crystal	symmetry	method	mean distance from the Nb site to its 14 nearest neighbours [Å]
NbWCoAl6	P2	r2SCAN	2.895
NbPdNi2Si4	Pm	PBEsol	2.810